AuTiZn2(110) slab (space group F-43m, cubic), t_film = 6.6 Å | r2SCAN | surface energy σ 1.4 J/m2
GeNbPd (space group P-62m, hexagonal), neutral Vac_{Nb} center, 27-atom cell, μi = μi(pure element) | HSE06 (remark: doubtful: it includes the strain energy of another functional's geometry) | ΔEf 1.3 eV
Au3NbZr4 (space group P4/mmm, tetragonal), Cd_{Au} center (8-fold site), 1/12 substitution | r2SCAN-L | mean density of states in a window of roughly ±0.4 eV centred on EF 1.142 states/eV per atom
BaCu2Si(10-10) slab (space group P63/mmc, hexagonal), t_film = 10.7 Å | r2SCAN+SOC | mean density of states in a window of roughly ±0.2 eV centred on EF 0.330 states/eV per atom
IrLu4O12Sc2 (space group P1, triclinic) | r2SCAN | polycrystalline transverse sound velocity 2.966 km/s | Debye characteristic temperature from elastic data 427.9 K
Zr5Pb3As (space group P63/mcm), neutral Pb-on-Zr antisite (7-fold site), 36-atom cell, from the pure elements | SevenNet-0 (machine-learned potential) | ΔEf 2.4 eV
As3Ga3Sc10 (space group P-62m, hexagonal), Zn_{Ga} center, 1/6 substitution | r2SCAN | mean density of states in a window of roughly ±0.4 eV centred on EF 0.682 states/eV per atom
AsSc3Te3(010) slab (space group P21/m, monoclinic), t_film = 9.9 Å | r2SCAN+SOC | IP 5.3 eV
F4O3Pu4S (space group I-42m, tetragonal) | r2SCAN | total magnetic moment per atom 1.7 μ_B/atom
L12 Cu3Pt, Si_{Pt} center, 1/8 substitution | r2SCAN | mean density of states in a window of roughly ±0.4 eV centred on EF 0.306 states/eV per atom
Ag4Lu(101) slab (space group I4/m, tetragonal), t_film = 10.5 Å | PBEsol | calculated bandgap energy 0.0 eV
Mg14InSn (space group P4/mmm) | r2SCAN | mean density of states in a window of roughly ±0.4 eV centred on EF 0.386 states/eV per atom
ordered GeS0.4Se0.4Te0.2 (space group Cm, monoclinic), neutral Te_{Se} center (site 2 of 2), periodic cell with 30 atoms | PBEsol | calculated largest energy gap near the Fermi level 0.225 eV | calculated highest occupied to lowest unoccupied eigenvalue gap 0.225 eV
I3Np (space group Cmcm, orthorhombic) | rVV10 | maximum atom-resolved spin moment 3.847 μ_B
Au2CuSr(10-10) slab (space group R-3m, rhombohedral), t_film = 10.2 Å | PBEsol | surface energy σ 1.0 J/m2
Bi2Ge3S6 (space group Cm, monoclinic), As_{S} center (site 3 of 6), 1/18 substitution | LDA | mean density of states in a window of roughly ±0.4 eV centred on EF 0.178 states/eV per atom
Li3NbO4 (space group I-43m, cubic), Pb_{Li} center, 1/12 substitution | HSE06 | calculated largest energy gap near the Fermi level 2.821 eV | calculated highest occupied to lowest unoccupied eigenvalue gap 0.966 eV | total spin magnetic moment of the cell 1 μ_B | maximum atom-resolved spin moment 0.502 μ_B
SrMg6In2 (space group P4/mmm) | r2SCAN | bulk modulus B0 39 GPa
Sb4SeTe5 (space group Imm2) | HSE06 | mean density of states in a window of roughly ±0.4 eV centred on EF 0.521 states/eV per atom
ordered Ba0.5Sr0.5Al2S4 (space group C222, orthorhombic) | PBEsol | harmonic mean of the directional hole effective masses 0.890 m_0 | polycrystalline shear modulus in the Voigt-Reuss-Hill approximation 21.80 GPa | Hill-averaged Young's modulus 54.97 GPa | highest Γ-point phonon frequency of the simulation cell 512.1 cm-1 | BaAl2S4–SrAl2S4 mixing energy (Cccm endmembers as reference) 1.787 meV/atom | Voigt-Reuss-Hill Poisson ratio ν_VRH 0.261
Sc2Se3 (space group R-3m, rhombohedral), 2D sheet, number of layers: 3 | SevenNet-0+D3(BJ) (machine-learned potential) | cleaving energy 0.4 J/m2
MnO4Rb (space group Pnma, orthorhombic) | PBEsol | ΔHf -1.6 eV/atom
ordered AlP0.5Sb0.5 (space group I-42d, tetragonal), Se_{Sb} center, 1/10 substitution | TASK | calculated largest energy gap near the Fermi level 1.942 eV | calculated highest occupied to lowest unoccupied eigenvalue gap 0.000 eV
Ag2V3S6Te (space group P-62m), Zn substituting for Ag, 1 in 6 | PET-OMAD-S (machine-learned potential) | ΔE_sub 0.0 eV